monoclinic (P21/c) HfO2 with Nd on 18.8% of the cation sites and compensating vacancies on 4.69% of the O sites, stress-free, one quasi-random Hf26Nd6O61 cell by r2SCAN+rVV10 -> mean static relative permittivity at constant strain 18.5, smallest principal value of ε_r^S (static) 16.3, intermediate principal clamped static permittivity ε^S 18.6, maximum principal value of the clamped static dielectric tensor (constant strain) 20.6